Calculated properties

compound  space group  case  functional  remark  formation energy [eV]
Cs4CuKO2Se  P4/mmm  neutral Cu_Se defect, 36-atom cell, from the pure elements  r2SCAN+D3(BJ)  -  5.40
Cu3MoSe4  P-43m  neutral Se_Mo defect, 32-atom cell, from the pure elements  DFT-PBEsol  -  1.84
Ge7SSe2Te4  Cm  neutral v_Ge defect (site 4 of 7), 42-atom cell, from the pure elements  hybrid DFT (HSE06)  doubtful: it includes the strain energy of another functional's geometry  0.31
Au9Ba3Sn2  C2/m  neutral v_Ba defect (18-fold site), 28-atom cell, from the pure elements  r2SCAN+SOC  doubtful: it includes the strain energy of another functional's geometry  3.93